| compound | symmetry | method | result |
|---|---|---|---|
| Pt4Rh4Cr | #139 | r2SCAN | highest magnetic moment on any atom 2.61 Bohr magnetons; saturation magnetic polarisation J_s 0.04 T; magnitude of the spin polarisation P at the Fermi energy 16 %; lowest energy among non-FM spin configurations, referenced to FM 66 meV per magnetic atom |
| SnAl2O5 | #63 | r2SCAN+rVV10 | shear modulus 87 GPa; Young modulus 226 GPa |